Computed values

bond scission in adsorbed SiI3 yielding SiI2* + I* on the Ni/Si termination of NiSi(010) (Miller indices for b < a < c); harmonic transition-state theory on rev-vdW-DF2 (remark: this method missed its lab check on barriers; an adsorbate has partly split); log10 k_fwd (s⁻¹) at 200 °C: 10.4; log10 k_fwd (s⁻¹) at 300 °C: 10.7; log10 k_fwd (s⁻¹) at 400 °C: 10.9
O2 on acac-precovered Ru(10-15) (1.8 acac/nm²), 1.69 nm² cell, acac: acetylacetonate; optB88-vdW//rev-vdW-DF2 (remark: the same calculation in rev-vdW-DF2 missed its lab check on clean surfaces; an adsorbed state may be short-lived; only a state on top of the layer, and a chemisorbed one may have been missed; it may split as it lands); adsorption energy (negative values indicate binding): -0.18 eV
amorphous Ga-Zn mixed oxide with a molar Ga-to-Zn ratio of 1:5, O atom (bonded to 4 Zn; 3.29 Å from the defect) at interstitial H (charge +1; as a hydroxyl; nearest metals Zn at 2.6 Å, Zn at 2.6 Å, Zn at 2.7 Å, Zn at 3.1 Å and Ga at 3.4 Å); HSE06 on r2SCAN geometries (remark: such values missed their lab check; a learned potential made the glass; includes a lasting rearrangement of the glass); C_Q (e²qQ/h) of ¹⁷O: 1.19 MHz
amorphous multicomponent oxide with In, Ga and Zn cations in a mole ratio of 5:1:6, In atom (bonded to 5 O; 2.83 Å from the defect) at an O vacancy (charge +2; the missing O was bonded to 3 In and 1 Ga; nearest metals In at 2.4 Å, In at 2.5 Å, Ga at 2.6 Å, In at 2.8 Å and Zn at 3.4 Å); DFT (r2SCAN) (remark: such values missed their lab check, which had only other elements; a learned potential made the glass); ¹¹⁵In C_Q: 257 MHz; quadrupole asymmetry parameter η: 0.17
cubic TaN (Fm-3m, cubic), unsupported (111) film with a thickness of 0.38 nm, made, 3 atomic layers, both faces Ta-terminated, 300 K, current along [10-1]; PBEsol + non-self-consistent spin-orbit coupling on rescaled r2SCAN geometries (remark: not checked against measurements); ballistic-limit G/W (chemical potential shift Δμ = -0.2 eV): 4.85 G₀/nm; ballistic-limit G/W (chemical potential shift Δμ = -0.1 eV): 5.01 G₀/nm; ballistic-limit G/W (chemical potential shift Δμ = +0.1 eV): 5.47 G₀/nm; ballistic-limit G/W (chemical potential shift Δμ = +0.2 eV): 5.61 G₀/nm
amorphous In-Ga-Zn oxide (In:Ga:Zn = 3:1:2), O atom (bonded to 1 Ga and 3 Zn; 2.94 Å from the defect) at an O vacancy with one H 3.6 Å away (charge -1; as H on metal; the missing O was bonded to 3 In and 1 Ga; the metals nearest to the vacant site are Zn at 1.5 Å, Ga at 1.6 Å, In at 2.5 Å, Zn at 2.8 Å and Zn at 3.5 Å); DFT (r2SCAN) (remark: such values missed their lab check; a learned potential made the glass; it may ionize in a larger cell; metals trap two of the electrons, and in HSE06 such forms are almost never as stable as charge +1); C_Q (e²qQ/h) of ¹⁷O: -3.86 MHz; quadrupole asymmetry parameter η: 0.51
hydroxylated α-Al2O3(0001) slab bearing 15.3 bridging OH per square nanometer of surface, band of the C-H stretch of CH2 bonded to two C (the higher in wavenumber of 2 such; one mode per cell) at the reacting site after the step Ru(chd)(CO)3 → Ru(chd)(CO)2* + CO (chd = 1,3-cyclohexadiene), 1.4 nm² cell; r2SCAN+rVV10 (remark: such values missed their lab check in r2SCAN+rVV10; the product may have lower forms); harmonic normal-mode frequency: 3041 cm⁻¹; anharmonic vibrational frequency in the Morse approximation: 2906 cm⁻¹; ν̃_harm with H replaced by ²H: 2252 cm⁻¹
gas–solid reaction TiF4(g) + Si2Cl6(g) + 5 H2(g) -> TiSi2(s) + 6 HCl(g) + 4 HF(g); RPBE//rev-vdW-DF2 (remark: this method missed its lab check, putting depositions too far uphill); reaction energy from total electronic energies: 8.13 eV; ΔG_rxn (200 °C, each gas at 1 bar): 6.23 eV; ΔG_rxn (300 °C, each gas at 1 bar): 5.78 eV; ΔG_rxn (400 °C, each gas at 1 bar): 5.34 eV
amorphous In-Ga-Zn oxide (In:Ga:Zn = 3:2:1), O atom (bonded to 4 In; 2.73 Å from the defect) at an O vacancy (charge +2; the missing O was bonded to 4 In; nearest metals In at 2.2 Å, In at 2.4 Å, In at 2.5 Å, In at 2.5 Å and In at 3.0 Å); DFT (r2SCAN) (remark: such values missed their lab check; a learned potential made the glass); C_Q (e²qQ/h) of ¹⁷O: 3.69 MHz; quadrupole asymmetry parameter η: 0.74
amorphous In-Ga oxide (In:Ga = 1:1), Ga atom (bonded to 5 O; to 4 O without the defect; 3.79 Å from the defect) at an O vacancy with one H 3.3 Å away (charge -1; as H on metal; the missing O was bonded to 1 In and 2 Ga; the metals nearest to the vacant site are In at 1.5 Å, Ga at 1.7 Å, Ga at 2.7 Å, Ga at 3.5 Å and In at 3.7 Å); DFT (r2SCAN) (remark: such values missed their lab check; a learned potential made the glass; metals trap two of the electrons, and in HSE06 such forms are almost never as stable as charge +1); ⁷¹Ga QCC (C_Q): -10.0 MHz; quadrupole asymmetry parameter η: 0.19
Mo(110)-(2×1)-O surface, 0.5 ML O in threefold hollows, band of the skeletal bend at N bonded to two C and two Mo (mixed with the antisymmetric Mo-N stretch of N bonded to two C and two Mo; the lower in wavenumber of 2 such; one mode per cell) at the reacting site after the step SiMe3(NMe2) → SiMe3* + NMe2*, 1.1 nm² cell; r2SCAN+rVV10 (remark: such values missed their lab check in r2SCAN+rVV10; the product may have lower forms); harmonic normal-mode frequency: 461 cm⁻¹; ν̃_harm with H replaced by ²H: 413 cm⁻¹
Ni monomer at a close-packed step on Ag(100); DFT (PBEsol) (remark: the same calculation in r2SCAN+rVV10 missed its lab check on barriers; the adatom is metastable, as it's lower once it enters or rearranges the surface; functionals disagree on its spin); terrace migration energy for hopping, upper terrace: 0.930 eV; edge-diffusion activation barrier at the lower step edge (hop mechanism): 0.585 eV; energy barrier for an adatom at the upper step edge to hop down to the lower terrace: 1.211 eV; EES (hopping), descent saddle relative to terrace saddle: 0.303 eV; energy barrier for an adatom at the upper step edge to descend by exchange with a step-edge atom: 0.311 eV; EES (exchange), descent saddle relative to terrace saddle: -0.596 eV
rock-salt PbSe (Fm-3m), Si on Se's site, in the growth that favours it most, with chemical potentials relative to the elements of 0 eV for Si and -1.33 eV for Se; r2SCAN+rVV10 with HSE06 band edges (remark: not checked against measurements); formation energy in the -1 charge state with the Fermi level at the valence band maximum: 2.54 eV; formation energy in the -2 charge state with the Fermi level at the valence band maximum: 2.56 eV; ΔHf (EF = E_VBM + Eg/2): 1.84 eV
amorphous Ga-Zn mixed oxide with a molar Ga-to-Zn ratio of 5:1, Ga atom (bonded to 5 O at 1.88 to 2.04 Å), defect-free, quenched sample 5; LAK on r2SCAN geometries (remark: such values missed their lab check; a learned potential made the glass); ⁷¹Ga QCC (C_Q): 14.0 MHz
CaMgSi2O6 (amorphous), reaction Mg-O + NH3 → Mg-NH2 + H-O of one molecule with one Mg-O bond, at one 2.19 Å bond picked as typical, with the attacked Mg bonded to 6 O, and the leaving O to 1 Si, 2 Mg and 1 Ca at angles of 93°, 113° and 138° to the bond; rev-vdW-DF2 on r2SCAN+rVV10 geometries (remark: the same calculation in r2SCAN+rVV10 missed its lab check on reaction energies; a learned potential made the glass; other bonds change too; the search is unsure in glasses with a metal); ΔEr with respect to the isolated gas molecule and the empty glass host (exothermic if < 0): 1.70 eV
homogeneous gas reaction Si(CH3)4 + GeH2 → CH3GeH2Si(CH3)2CH3 (bond insertion); transition-state theory with Eckart tunneling on CCSD(T)//ωB97X-D3(BJ) (remark: the same calculation in ωB97M-V missed its lab check on rates; may be far slower at low pressure; its basis overbinds saddles with such heavy atoms, so the barrier is probably too low); log10 of the high-pressure-limit rate constant (cm³ molecule⁻¹ s⁻¹) at 100 °C: -23.3; log10 of the high-pressure-limit rate constant (cm³ molecule⁻¹ s⁻¹) at 200 °C: -21.3; log10 of the high-pressure-limit rate constant (cm³ molecule⁻¹ s⁻¹) at 300 °C: -20.0; log10 of the high-pressure-limit rate constant (cm³ molecule⁻¹ s⁻¹) at 400 °C: -19.0